crystal; space group; system; theory; remark; result
Hf2IrCo3; R-3m; -; r²SCAN+rVV10; -; "density of electronic states g(E) within roughly 0.2 eV on either side of the Fermi level 0.681 states/eV per atom; spin polarization P close to the Fermi level -40.49 %; max. atomic spin moment ms 1.615 μ_B"
HfSnS₂Te₂; P3̄m1, no. 164; -; rVV10; -; "density of electronic states g(E) within roughly 0.2 eV on either side of the Fermi level 0.214 states/eV per atom; VRH shear modulus G 18.11 GPa; aggregate Young's modulus Y (VRH) 46.05 GPa; elastic tensor component C11 80.42 GPa; elastic tensor component C12 25.24 GPa; elastic tensor component C13 17.64 GPa"
La2InCd; P4/mmm; -; SCAN; -; volume per atom 30.5 A^3/atom
Au₂CdZn₃AlGaS₈; P1, no. 1; -; GGA-PBEsol; -; volume per atom 20.5 A^3/atom
CaBi₂O₆; P3̄1m, no. 162; -; PBEsol+D3(BJ); doubtful; directionally averaged hole effective mass (harmonic mean) 3.256 mₑ
ScPO₄; Cmmm, no. 65; -; GGA-PBEsol; -; enthalpy of formation -2.54 eV per atom
Bi₂WO₆; Aea2, no. 41; uniaxial [010] strain of -2.25%; HSE; -; calculated band-gap energy 3.28 eV
YScAlN₃; P3m1, no. 156; -; GGA-PBEsol; without LO-TO splitting; top zone-centre optical mode 660 1/cm